| compound | symmetry | functional | remark | formation energy [eV per atom] |
|---|---|---|---|---|
| Nb<sub>5</sub>Ru<sub>3</sub> | Cmmm, #65 | TPSS | doubtful: it includes the strain energy of another functional's geometry | -0.21 |
| Ca<sub>3</sub>MgLa<sub>2</sub>Pt<sub>4</sub> | C222, #21 | DFT (PBEsol) | - | -0.72 |